Calculated properties

SrRu2B2 in #139 was studied in r2SCAN, where its resistivity at 300 K equals 58.0 μΩ cm.
Hf2V3Ir in #166 was studied in PBEsol+SOC, where its resistivity at 300 K equals 23.0 μΩ cm.
YHg3 in #194 was studied in r2SCAN, where its resistivity at 300 K equals 27.0 μΩ cm.
SrLaPt2As2 in #164 was studied in PBEsol+SOC, where its resistivity at 300 K equals 32.0 μΩ cm.